Q: What does r2SCAN meta-GGA give for a near-interfacial germanium vacancy in a SiO2/Si0.5Ge0.5 heterostructure ((001) orientation, Si0.5Ge0.5 strained to match Si) (6.4 Å into Si0.5Ge0.5 from interface no. 1, site having 2 Ge and 2 Si atoms as bonding partners) (remark: one site in one model; shallow levels aren't counted; a nearby site is lower; a lower state of another sort isn't counted)?
A: The stable charge state at the VBM of Si0.5Ge0.5 is -1 e and the equilibrium charge state with EF at the conduction band edge of Si0.5Ge0.5 is -2 e.